Calculated properties

Calculations on Sr6MgAg (space group I4/mmm, no. 139) with r2SCAN yield an atomic volume of 44.5 Å3/atom.
Calculations on La2Ni16Ga (space group R3m, no. 160) with r2SCAN yield an atomic volume of 12.9 Å3/atom.
Calculations on AgInSiSe4 (space group I-4, no. 82) with r²SCAN+rVV10 yield an atomic volume of 26.8 Å3/atom.
Calculations on TlCu6S4 (space group I4/mmm) with r2SCAN yield an atomic volume of 16.7 Å3/atom.
Calculations on K2CaNpSe4 (space group P2/m, no. 10) with r²SCAN+rVV10 yield an atomic volume of 29.3 Å3/atom.
With r2SCAN, we obtain for RaCu2O4 (space group I41/a, no. 88) an atomic volume of 13.9 Å3/atom.
With r2SCAN, we obtain for SrCa3Zn8 (space group P3m1) an atomic volume of 20.1 Å3/atom.
With r²SCAN+rVV10, we obtain for Hg3OsF6 (space group C2/m) an atomic volume of 16.1 Å3/atom.
Calculations on ordered Rb0.5K0.5AsO3 (space group C2/c, no. 15) with r2SCAN yield an atomic volume of 16.9 Å3/atom.
With r2SCAN, we obtain for Fe4Ni3 (space group P6/mmm, no. 191) an atomic volume of 11.6 Å3/atom.
With r²SCAN+rVV10, we obtain for Ba3PbTe4 (space group Pmmm) an atomic volume of 41.0 Å3/atom.
Calculations on Ta3Mo2Pd (space group P4/mmm) with r2SCAN yield an atomic volume of 16.7 Å3/atom.
Calculations on CoMnCr2Se6 (space group R3) with r2SCAN yield an atomic volume of 19.4 Å3/atom.
Calculations on CsLaSeS (space group R3m, no. 160) with r²SCAN+rVV10 yield an atomic volume of 34.0 Å3/atom.
Calculations on Ag2Au3Zn7 (space group P2/m, no. 10) with r2SCAN yield an atomic volume of 16.1 Å3/atom.
Calculations on La4IrAsS2 (space group P2/m, no. 10) with r²SCAN+rVV10 yield an atomic volume of 27.0 Å3/atom.
Calculations on Fr2TcF7 (space group C2/c, no. 15) with r2SCAN yield an atomic volume of 19.4 Å3/atom.
With r2SCAN, we obtain for Hf6RhIn2 (space group P-62m, no. 189) an atomic volume of 21.2 Å3/atom.
With r2SCAN, we obtain for Sc2AuGe2 (space group P4/mbm, no. 127) an atomic volume of 18.5 Å3/atom.
With r²SCAN+rVV10, we obtain for C10H13BiCl2O2 (space group P-1) an atomic volume of 10.8 Å3/atom.
Calculations on RbGe2Br5 (space group Cmcm, no. 63) with r²SCAN+rVV10 yield an atomic volume of 31.2 Å3/atom.
Calculations on Rb3Li2VF9 (space group C2/m, no. 12) with r²SCAN+U yield an atomic volume of 14.8 Å3/atom.
Calculations on CsRbPbS2 (space group C2/m, no. 12) with r²SCAN+rVV10 yield an atomic volume of 41.0 Å3/atom.
With r2SCAN, we obtain for SrPd2Pt (space group R-3m, no. 166) an atomic volume of 19.3 Å3/atom.